Calculated properties

LaFeF6 in Fm-3m, (001) surface, 4.3 Å film by EV93 → ionization energy 5.74 eV
B2NP in Pmn2_1 by HSE06 → volume 8.5 Å³/atom
Mn2AgSnSe4 in I-42m by PBEsol → lattice constant a 5.859 Å, lattice constant c 11.86 Å
AgAl5 in P3m1, germanium on the aluminum site (GeAl) (site 6 of 10), 1 in 40 by HISS → density of states within about 0.4 eV of the Fermi level 0.312 states/eV per atom
ilmenite-type CuVO3 in R-3, Cd substituting for V, 1 in 8 by HSE06 (remark: doubtful) → computed widest gap near the Fermi level 0.839 eV
U2Ir2Sn in P4/mbm, neutral iridium antisite on the tin site (IrSn), 30-atom cell by r²SCAN → density of states within about 0.4 eV of the Fermi level 1.294 states/eV per atom, spin polarisation near the Fermi level 51.30 %, net spin moment of the cell 19.98 μB, largest spin moment on one atom 1.781 μB
Hf3TiZn in Cmcm by PET-MAD-S 1.6 (machine-learned potential) → transverse speed of sound in a polycrystal 1.730 km/s, elastic Debye temperature 214.3 K
LiMgFeO3 in C2, neutral Li vacancy, 36-atom cell by PBEsol+U → net spin moment of the cell 1.001 μB, largest spin moment on one atom 4.298 μB
TiAg2 in P6/mmm, (10-11) slab, 4.5 Å film by EAM (force field) (remark: doubtful: the reference from which the result counts may be unsound) → surface energy 1.06 J/m2
chalcopyrite silver selenogallate in I-42d, copper on the gallium site (CuGa), 1 in 8 by PBEsol+D3(BJ) (remark: doubtful: it includes the strain energy of another functional's geometry) → substitution energy 2.31 eV
Pt2Ni2GeTi in P4mm by r²SCAN → lattice constant a 3.658 Å, lattice constant c 6.290 Å, density 12.39 g/cm³, mean distance to the nearest neighbour 2.456 Å, mean distance from Pt to its 13 nearest neighbours 2.876 Å
BaPb3 in R-3m, (0001) slab, 5.7 Å film by HSE06 → work function 2.61 eV
ordered In0.8Ga0.2P0.6Sb0.4 in F222, bismuth on the antimony site (BiSb), 1 in 6 by HSE06 → computed widest gap near the Fermi level 0.368 eV, computed gap between filled and empty levels 0.368 eV
TiPdNiSn in F-43m, (110) slab, 8.8 Å film by LDA → density of states within about 0.2 eV of the Fermi level 0.922 states/eV per atom
Ti3Nb13 in Amm2, Sc substituting for Nb (site 3 of 7), 1 in 26 by r²SCAN+SOC → density of states within about 0.4 eV of the Fermi level 1.402 states/eV per atom
HfZrPtTe6 in P3m1, neutral vacancy on the tellurium sublattice (VTe) (site 4 of 6), 36-atom cell, from the pure elements by rVV10 → formation energy 1.56 eV